First-principles data

formula	space group	case	theory	remark	result
the reaction MoCl4* → MoCl3* + Cl* on Mo(110) precovered with 7.1 CH3 per nm²	-	1.12 nm² cell	harmonic transition-state theory on RPBE//rev-vdW-DF2	may be too fast, as any rise to the separated fragments isn't counted; the reactant is unbound in this method, so this means little	log10 of the forward rate coefficient in s⁻¹ at 200 °C 5.4; log10 of the forward rate coefficient in s⁻¹ at 300 °C 6.7; log10 of the forward rate coefficient in s⁻¹ at 400 °C 7.6
homogeneous gas-phase protolytic reaction between HfI$_{4}$ and CH$_{3}$OH producing Hf(CH$_{3}$O)I$_{3}$ and HI	-	-	ωB97M-V//ωB97X-D3(BJ)	this method missed its lab check on activation energies	activation enthalpy at 298 K relative to the separated reactants on the singlet surface 0.0 kJ/mol
amorphous MoO3 with 4.1 OH per nm² (a model of molybdenum's native oxide)	-	reaction O-H* + Si(nPr)(OMe)3 → O-Si(nPr)(OMe)2* + MeOH (Si(nPr)(OMe)3 = trimethoxy(propyl)silane), 1.46 nm² cell	r2SCAN+rVV10	one patch of a glass that a learned potential made	d$_{TS}$(H–O) of the bond formed in the reaction 0.97 Å; d$_{TS}$(Si–O) of the bond formed in the reaction 1.83 Å; d$_{TS}$(O–H) of the bond cleaved in the reaction 2.19 Å; d$_{TS}$(Si–O) of the bond cleaved in the reaction 2.04 Å; lower bound on ν$_{imag}$ of the transition state 31 1/cm; zero-point energy of the transition state less that of the separated reactants 0.10 eV
gaseous Nb(NH2)3⁻	-	quartet, anion of: triamidoniobium	ωB97X-D3(BJ)	a ground state's spin is unsure	distance from central Nb to ligand N 2.084 Å; θ_N-Nb-N 120 °
bare Ru(0001) surface	-	tetrakis(dimethylamido)hafnium adsorbed on a full inhibitor layer of isopropanol (bound by iPrOH → C3H7O* + ½ H2; 3.8 per nm²), less one molecule per cell,, A = 1.57 nm² per cell	transition-state theory on r2SCAN+rVV10	not checked against measurements; it binds more strongly between the inhibitors; rates may be too high at low temperature; the inhibitors move aside, over an unknown barrier; with estimated vibrations	k$_{B}$ T² d ln k$_{des}$/dT for molecular desorption at 250 °C 1.27 eV; log10 of the desorption prefactor of the molecularly adsorbed species in s⁻¹ at 250 °C 23.6; log10 of the molecular desorption rate constant in s⁻¹ at 150 °C 8.5; log10 of the molecular desorption rate constant in s⁻¹ at 250 °C 11.4
zinc telluride	-	Na$_{i}$ defect	DD-RSH-CAM + a hydrogenic model with r2SCAN's band mass	a lower state may be missing; spin-orbit coupling matters here, and is left out; this method missed its lab check	E(+1/0) - E$_{VBM}$ 2.79 eV; E$_{CBM}$ - E(+1/0) 0.02 eV
gas-phase reaction Te(NEtMe)2 → Te(NEtMe) + NEtMe	-	-	a collision-limit estimate on CCSD(T)//PBE0-D3(BJ)	not checked against measurements	log10 k$_{∞}$ (s⁻¹), upper bound, 200 °C 1.0; log10 k$_{∞}$ (s⁻¹), upper bound, 300 °C 4.4; log10 k$_{∞}$ (s⁻¹), upper bound, 400 °C 6.8
gas-phase dissociative electron attachment e⁻ + MeSH → SMe⁻ + H	-	parent molecule: methanethiol	B2GP-PLYP-D3(BJ)//ωB97X-D3(BJ)	not checked against measurements	E$_{th}$ (thermochemical, 0 K) 1.82 eV
amorphous phase of In-Ga-Zn-O with 4:2:3 cation stoichiometry	-	Zn atom (bonded to 4 O; 3.02 Å from the defect) at interstitial H (charge -1; as H on metal; nearest metals In at 1.8 Å, Zn at 1.8 Å, Ga at 2.8 Å, In at 2.9 Å and Zn at 3.0 Å)	HSE06 on r2SCAN geometries	such values missed their lab check; a learned potential made the glass; usually not the lowest form at this charge	⁶⁷Zn quadrupolar coupling constant C_Q 33.3 MHz
the reaction AlH(CH3)* → AlH* + CH3* on Al-terminated γ-TiAl(110)	-	-	rev-vdW-DF2	this method missed its lab check; no saddle was found on the path	activation energy along the proposed path, from the adsorbed reactant 0.47 eV
W	Im-3m	W vacancy at the top of the slip by 1/2[11-1] on (112)	PBEsol on r2SCAN geometries	not checked against measurements; may be too low, as whole planes slid	E$_{seg}$ at the site nearest the fault plane, negative for binding -1.963 eV
gas-phase reaction Al(CH3CH(CH2)CH3)2(hfac) → AlH(CH3CH(CH2)CH3)(hfac) + CH3C(CH2)CH3	-	hfac: hexafluoroacetylacetonate	ωB97M-V//PBE0-D3(BJ)	this method missed its lab check on main-group barriers	enthalpy barrier at 298 K for one step 187.6 kJ/mol
gas-phase dissociative ionization e⁻ + AlMe2(OSiH3) → AlMe(OSiH3)⁺ + CH3 + 2 e⁻	-	-	PBE0-D3(BJ)//ωB97X-D3(BJ)	not checked against measurements	E$_{th}$ (thermochemical, 0 K) 10.01 eV
Si(001)-2×1 with all other surface sites capped by H	-	band of the bend of H bonded to two Si (mixed with the bend of SiH bonded to two Si; the higher in wavenumber of 2 such; one mode per cell) at the reacting site after the step Cl* + H* → HCl(g) (with both atoms from the first of two neighbouring top atoms that aren't dimerised (SiH-Cl and SiH-H); each site atom also has an outer H), in-plane cell area of 2.4 nm²	GGA-PBEsol	not checked against measurements; the product may have lower forms; rough, from few k-points	infrared intensity per cell, sum of the two in-plane polarizations 12 km/mol
one H atom captured in an O vacancy in a-InGaZnO_x (In:Ga:Zn = 1:3:6)	-	-	DD-PBE0	a learned potential made the glass; not checked against measurements	site-to-site variation (standard deviation) of the reaction energy per H, vacancy (q = 0) filled from H$_{2}$ gas to give the filled vacancy (q = +1), Fermi level at CBM 0.30 eV; site-to-site variation (standard deviation) of the reaction energy per H, vacancy (q = +2) filled from H$_{2}$ gas to give the filled vacancy (q = +1), Fermi level at CBM 0.47 eV
OH-terminated amorphous HfO$_{2}$ (6.7 OH nm⁻²)	-	reaction [C2H3O2]* + HfCp(NMe2)3 → NMe2* + [C2H3O2]Hf(C5H5)(NMe2)2* (HfCp(NMe2)3 = (cyclopentadienyl)tris(dimethylamido)hafnium) at a full inhibitor layer of acetic acid (bound by AcOH + OH* → C2H3O2* + H2O; 6.7 per nm²), less one molecule per cell,, 1.19 nm² surface unit cell, gas-phase pressure of 10 Pa	transition-state theory on r2SCAN+rVV10	not checked against measurements; one patch of a glass that a learned potential made; the product can fall back, so it assumes a further step that takes 1 s; with estimated vibrations	log10 of the site-normalized net reaction rate in s⁻¹ at 150 °C, with competing channels neglected -32.7; log10 of the site-normalized net reaction rate in s⁻¹ at 250 °C, with competing channels neglected -30.3; log10 of the site-normalized net reaction rate in s⁻¹ at 350 °C, with competing channels neglected -28.7
gaseous SiMeBr2	-	name: dibromo(methyl)silicon	ωB97M-V//ωB97X-D3(BJ)	not checked against measurements	vertical ionization energy 8.16 eV; adiabatic ionization energy 7.05 eV; vertical electron affinity 1.56 eV; adiabatic electron affinity 2.49 eV; VDE (anion) 3.19 eV
low-density a-InGaZnO$_{4}$ model with ρ = 5.24 g·cm⁻³	-	In atom (bonded to 6 O; to 5 O without the defect; 2.73 Å from the defect) at interstitial H (charge -1; as a hydroxyl; nearest metals Zn at 2.6 Å, In at 2.7 Å, In at 2.7 Å, Ga at 3.0 Å and Ga at 3.3 Å)	r²SCAN	not checked against measurements; a learned potential made the glass; metals trap two of the electrons, and in HSE06 such forms are almost never as stable as charge +1; includes a lasting rearrangement of the glass; without the cell's charged background, about 0.2 eV higher per unit of positive charge; with the core hole its sign may differ	initial-state In 1s core-level binding energy shift relative to the In average in the defect-free film -0.09 eV; initial-state contribution to the In 1s binding energy shift, referenced to the same atom with no defect present 0.27 eV
cubic diamond (carbon)	-	Tc$_{C}$ defect, lowest formation energy configuration for each q	HSE	-	principal value of the isotropic elastic dipole tensor, P, for q = +1 and E$_{F}$ = E$_{VBM}$ (positive = expansive) 38.4 eV
Y-doped wurtzite GaN with Y on 4.17% of cation sites	-	zero external stress, random alloy modelled by one Ga$_{46}$Y$_{2}$N$_{48}$ SQS, no domain walls	r2SCAN+rVV10	this method missed its lab check	d$_{33}$ 3.5 pm/V; d$_{31}$ -1.8 pm/V; d$_{15}$ -3.7 pm/V; d$_{33}$,f of a substrate-clamped film along the c axis 2.50 pm/V
SiCl2 adsorbed on Cu(111)	-	-	r2SCAN+rVV10//rev-vdW-DF2	the same calculation in rev-vdW-DF2 missed its lab check	adsorbate binding energy (negative = attractive) -2.37 eV; formation energy relative to HCl(g), SiH$_{4}$(g) and H$_{2}$(g) -2.28 eV
gaseous HfH2F	-	name: fluorodihydridohafnium	PBE0-D3(BJ)//ωB97X-D3(BJ)	not checked against measurements; a structure keeps a stray imaginary mode	vertical ionization energy 8.04 eV; adiabatic ionization energy 7.46 eV; vertical electron affinity 0.54 eV; adiabatic electron affinity 0.56 eV
gaseous Bi(NH2)2	-	name: diamidobismuth	binary-encounter-Bethe (BEB) theory on Hartree-Fock orbitals with an ωB97M-V threshold	not checked against measurements	total electron-impact ionization cross section at 8 eV 0.235 Å²; total electron-impact ionization cross section at 10 eV 0.713 Å²; total electron-impact ionization cross section at 12 eV 1.42 Å²; total electron-impact ionization cross section at 15 eV 2.80 Å²; total electron-impact ionization cross section at 20 eV 4.90 Å²; total electron-impact ionization cross section at 30 eV 7.73 Å²
V_O near the Al$_{2}$O$_{3}$/4H-SiC(0001) interface	-	0.5 Å into the amorphous Al2O3 from interface 2, the C face, (000-1), of 4H-SiC against Al2O3, at a site bonded to 1 Al + 1 C	HSE	one site in one model; this method missed its lab check	E$_{t}$ − E$_{v}$ (+1/0), 4H-SiC 0.03 eV; (+1/0) level below E$_{C}$ of 4H-SiC 3.10 eV; E$_{t}$ − E$_{v}$ (+1/0), a-Al$_{2}$O$_{3}$ 2.43 eV; E$_{c}$ − E(+1/0), amorphous Al$_{2}$O$_{3}$ 3.01 eV
amorphous In-Zn-O with In:Zn = 1:1	-	In atom (bonded to 6 O; to 5 O without the defect; 3.38 Å from the defect) at interstitial H (charge -1; as H on metal; nearest metals In at 1.7 Å, In at 1.9 Å, In at 2.7 Å, In at 2.8 Å and In at 3.4 Å)	r²SCAN	such values missed their lab check, which had only other elements; a learned potential made the glass; usually not the lowest form at this charge	QCC C_Q for In-115 306 MHz; quadrupolar asymmetry parameter η$_{Q}$ 0.63
the aqueous cleavage of the Si-N bond of Si(NH2)3-N(SiH3)2 (a cluster model of silicon nitride) by two HF	-	3 further explicit waters, etchant at 1 mol/L, its parts already together, associative path	r2SCAN-D4/SMD//B3LYP-D4	this method missed its lab check	Gibbs free energy of the third intermediate (adduct) relative to the separated reactants at 25 °C -106.1 kJ/mol; Gibbs free energy of the fourth transition state (2 H transfers) relative to the separated reactants at 25 °C -35.4 kJ/mol; free energy ΔG of the fourth reaction intermediate referenced to infinitely separated reactants (adduct, 25 °C) -40.6 kJ/mol; Gibbs energy at 25 °C of the fifth transition state, in which the silicon–nitrogen bond breaks, measured from the separate reactants -35.0 kJ/mol; ΔG of the product complex vs. separated reactants (25 °C) -118.2 kJ/mol
(100) 180° DW in polar Pca21-phase Zr$_{0.75}$Hf$_{0.25}$O$_{2}$	-	with the tetragonal pattern kept and the polar layers shifted by half a cell, cations ordered with one Hf in each 12-atom cell	r2SCAN+rVV10	-	mean bond length d$_{av}$ of Zr away from the domain wall 2.160 Å; mean bond length d$_{av}$ of Hf away from the domain wall 2.144 Å; mean bond length d$_{av}$ of Hf in the domain-wall layer 2.142 Å; mean bond length d$_{av}$ of Zr in the domain-wall layer 2.175 Å; mean Zr bond length at the transition state for domain-wall motion 2.164 Å; mean Hf bond length at the transition state for domain-wall motion 2.116 Å
OH-terminated amorphous SiO$_{2}$ (4.1 OH nm⁻²)	-	reaction [C2F3O2]* + Mo(CO)6 → [C2F3O2]Mo(CO)5* + CO at a full inhibitor layer of CF3COOH (bound by CF3COOH + OH* → C2O2F3* + H2O; 3.4 per nm²), A = 1.45 nm² per cell	optB88-vdW//r2SCAN+rVV10	not checked against measurements; one patch of a glass that a learned potential made; the slab has a lower form	energy change of reaction from isolated reactants to adsorbed products 0.25 eV; reaction energy from the separated reactants to the separated products 0.44 eV
reaction WO2Cl2(g) + 5/2 Si2H6(g) → WSi2(s) + SiCl2(g) + 2 SiO(g) + 15/2 H2(g)	-	-	optB88-vdW//rev-vdW-DF2	this method missed its lab check, putting depositions too far uphill	ΔE$_{el}$ for the reaction 2.09 eV; Δ$_{r}$G at 200 °C, p$_{i}$ = 1 bar for every gas -2.06 eV; Δ$_{r}$G at 300 °C, p$_{i}$ = 1 bar for every gas -2.84 eV; Δ$_{r}$G at 400 °C, p$_{i}$ = 1 bar for every gas -3.63 eV
B substituting for S in free-standing monolayer 1T-HfS$_{2}$	-	-	rev-vdW-DF2	depends on the cell's size; such values missed their lab check	E(0/−2) - E$_{VBM}$ 1.61 eV; E$_{CBM}$ - E(0/−2) -0.39 eV; ε(0/-2) − E$_{vac}$ -4.91 eV
gas-phase PH(NH$_{2}$) fragmenting into P(NH$_{2}$) and atomic hydrogen	-	-	PBE0-D3(BJ)//ωB97X-D3(BJ)	not checked against measurements; a structure keeps a stray imaginary mode; a ground state's spin is unsure	0 K bond dissociation energy 3.15 eV
the reaction AlH(CH3)2Cl* → Al(CH3)2Cl* + H* on Al/Co-terminated CoAl(110)	-	-	harmonic transition-state theory on optB88-vdW//rev-vdW-DF2	the same calculation in rev-vdW-DF2 missed its lab check on barriers; the barrier may be too low, as DFT didn't follow the whole path	log10 of the forward rate coefficient in s⁻¹ at 200 °C 8.6; log10 of the forward rate coefficient in s⁻¹ at 300 °C 9.2; log10 of the forward rate coefficient in s⁻¹ at 400 °C 9.6; lg(k$_{rev}$/s⁻¹) at 300 °C, site-normalised, unit coverages 6.3